Simulation summary

At the HSE06 at r2SCAN's lattice level, C on Si's site next to interstitial Cl in diamond cubic Si (Fd-3m) (charge -1, Cs but nearly C3v symmetry, local vibrational mode: the highest of 3) shows a harmonic wavenumber (64-site cell, one k-point) of 729 cm-1. According to DFT (PBEsol), the band of the N-H stretch of NH bonded to Hf and N (one mode per cell) at the reacting site after the step O-HfCl3* + N2H4 → O-HfCl2(NHNH2)* + HCl (earlier: HfCl4 binds at O-H and loses Cl as HCl) on α-cristobalite SiO2(101) surface with 4.9 single silanol groups per nm² (1.6 nm² supercell) (remark: such values missed their lab check in r2SCAN+rVV10; the product may have lower forms) has a harmonic wavenumber of 3400 cm-1. At the ωB97X-D3(BJ) level, gaseous Co(NO) (name: nitrosylcobalt) (remark: a ground state's spin is unsure; lacks the spin-orbit correction) shows a harmonic wavenumber (mode 1 of 3 in ascending order) of 169 cm-1, a harmonic wavenumber (mode 2 of 3 in ascending order) of 503 cm-1 and a harmonic wavenumber (mode 3 of 3 in ascending order) of 1710 cm-1. According to ωB97X-D3(BJ), gaseous AlBrI⁻ (singlet, anion of: bromoiodoaluminium) has a harmonic wavenumber (mode 1 of 3 in ascending order) of 76 cm-1, a harmonic wavenumber (mode 2 of 3 in ascending order) of 248 cm-1 and a harmonic wavenumber (mode 3 of 3 in ascending order) of 296 cm-1. At the r2SCAN meta-GGA level, a pair made of aluminum on the silicon site and interstitial hydrogen (Al_Si–H_i) in Hf1 O4 Si1 (I41/amd, No. 141) (charge 0, C1 symmetry, local vibrational mode: the highest of 4, mainly a stretch of O-H) (remark: rough, as the stretch pulls hard on its neighbours) shows a harmonic wavenumber of 3384 cm-1, a harmonic wavenumber (D in place of the defect's H) of 2462 cm-1 and a harmonic wavenumber (¹⁸O in place of ¹⁶O at an O 0.98 Å from the defect's H) of 3373 cm-1. According to rev-vdW-DF2, the band of the scissor of NH2 bonded to two Si (one mode per cell) at the reacting site before the step N-MoF5* + NH3 → N-MoF4(NH2)* + HF (earlier: MoF6 binds at N-H and loses F as HF; one surface proton had also moved) on β-Si3N4(0001) with NH2 and NH coverages of 6.0 and 6.0 nm⁻² (1.5 nm² supercell) (remark: such values missed their lab check in r2SCAN+rVV10) has a harmonic wavenumber of 1547 cm-1. At the rev-vdW-DF2 level, the band of the rock of NH2 bonded to two Ru (one mode per cell) at the reacting site after the step NH3 → NH2* + H* (NH3 dissociates at a bond to H) on bare Ru(0001) (1.0 nm² cell) (remark: such values missed their lab check in r2SCAN+rVV10; the product may have lower forms) shows a harmonic wavenumber of 641 cm-1. According to RPBE at r2SCAN's lattice, a pair made of carbon on the oxygen site and tin on the hafnium site (C_O–Sn_Hf) in monoclinic HfO2 (P21/c, No. 14) (charge +2, at a 3-fold site of O, C1 symmetry, local vibrational mode: the 2nd highest of 3) (remark: its lab check passed, but had no case like this) has a harmonic wavenumber of 917 cm-1. At the rev-vdW-DF2 level, the band of the rock of CH3 bonded to Si (mixed with the bend of OH bonded to two Al; the higher in wavenumber of 2 such; 4 modes per cell) at the reacting site after the step O-H* + SiMe2(NMe2)2 → O-SiMe2(NMe2)* + HNMe2 on hydroxyl-terminated α-Al2O3(0001) (15.3 μ-OH/nm²) (1.4 nm² supercell) (remark: such values missed their lab check in r2SCAN+rVV10; the product may have lower forms) shows a harmonic wavenumber (intensity-weighted mean) of 782 cm-1. According to ωB97X-D3(BJ), gaseous BOF2⁺ (triplet, cation of: difluorooxoboron) has a harmonic wavenumber (mode 1 of 6 in ascending order) of 252 cm-1, a harmonic wavenumber (mode 2 of 6 in ascending order) of 398 cm-1, a harmonic wavenumber (mode 3 of 6 in ascending order) of 518 cm-1, a harmonic wavenumber (mode 4 of 6 in ascending order) of 564 cm-1, a harmonic wavenumber (mode 5 of 6 in ascending order) of 1122 cm-1 and a harmonic wavenumber (mode 6 of 6 in ascending order) of 1775 cm-1. At the PBEsol at r2SCAN's lattice level, phosphorus on the nitrogen site (P_N) in wurtzite GaN (charge 0, C3v symmetry, local vibrational mode: the 2nd highest of 2, degenerate, in a phonon gap) (remark: its lab check passed, but had no case like this) shows a harmonic wavenumber of 464 cm-1. At the RPBE at r2SCAN's lattice level, nitrogen on the oxygen site (N_O) in monoclinic ZrO2 (charge +4, at a 3-fold site of O, C1 symmetry, local vibrational mode: the highest of 2) (remark: its lab check passed, but had no case like this) shows a harmonic wavenumber of 1086 cm-1.